Calculated properties

HSE run on ZrFeSb in P63mc, (10-10) surface, 11.2 Å film finished: calculated band gap = 0.0 eV
GAM run on Ti2TaW2Mo4 in C2/m, (100) surface, 6.4 Å film finished: density of states within about 0.2 eV of the Fermi level = 0.969 states/eV per atom
GGA-PBEsol run on Cd2Zn2Se3Te in R3m (remark: without LO-TO splitting) finished: highest zone-center phonon frequency = 224 cm-1
r²SCAN run on CaGa4 in I4/mmm, (100) surface, thickness t = 8.6 Å finished: mean distance to the nearest neighbour = 2.699 Å, distance between the film's outermost nuclei = 6.798 Å, shortest distance between two atoms = 2.511 Å
r²SCAN run on RuCu5 in Pm finished: lattice constant a = 2.475 Å, lattice constant b = 4.266 Å, lattice constant c = 6.890 Å, density = 9.714 g/cm³, mean distance to the nearest neighbour = 2.475 Å, mean distance from Ru to its 12 nearest neighbours = 2.583 Å
GGA-PBEsol run on La2ScGe2 in P4/mbm, (100) surface, thickness t = 14.9 Å finished: calculated band gap = 0.0 eV
AM05 run on HfFeGa5 in P4/mmm finished: density of states within about 0.4 eV of the Fermi level = 0.397 states/eV per atom
r2SCAN+D4 run on dibarium trisilicate in P2_1/c, (001) surface, thickness t = 13.9 Å (remark: doubtful: it includes the strain energy of another functional's geometry) finished: surface energy = 1.2 J/m2
r²SCAN run on RuIrCu, (101) film, about 10 Å thick, with Rh for the outermost Cu finished: density of states within about 0.2 eV of the Fermi level = 1.010 states/eV per atom
r²SCAN run on copper germanium selenide in Cm finished: density of states within about 0.4 eV of the Fermi level = 0.175 states/eV per atom
rMS-RPBEl run on MnFe2CoPt2 in P4mm, (110) surface, thickness t = 3.7 Å finished: net magnetic moment = 2.2 μB/atom
GGA-PBEsol run on SbSe2, neutral antimony vacancy in a sheet, 48-atom simulation cell, Se-rich chemical potentials (remark: doubtful) finished: formation energy = 2.1 eV